DFT results

Task: estimate the LC-ωPBE-D3(BJ)/SMD//B3LYP-D4 result for the aqueous cleavage of the Y-O bond of YCl2(H2O)-OY(OH)2(H2O) (a cluster model of Y2O3) by H2O2 (keeping its O-O bond) (3 further explicit waters, etchant at 1 mol/L, a path on which the metal first binds the new group) (remark: this method missed its lab check; the metal has fewer neighbors than in many solids, so may react far more easily than its film; the metal may hold too few waters; ωB97M-V's barriers on metals are below measured ones; forms with a further bridge, which can be much lower, were left out).
Answer: activation free energy at 25 °C (largest rise from the reactants or any earlier minimum) 42.8 kJ/mol and lg(k/s⁻¹) per bond from Eyring theory at 25 °C and c(etchant) = 1 mol/L 5.3